Calculated properties

| Formula | Case | Functional | Remark | Activation energy of permeation (per atom, from Ar gas) [eV] |
|---|---|---|---|---|
| an extra Ar atom in amorphous Ta4N5 | mean over cells, without zero-point energy | PBEsol on rescaled r²SCAN geometries | not checked against measurements; a cell of the glass isn't fully settled; the settled glass's own saddles weren't calculated, which makes the barrier unsure; leaves out a cell with no converged saddle; for H in metallic glasses such barriers are mostly above the measured ones; a learned potential made the glass | 7.56 |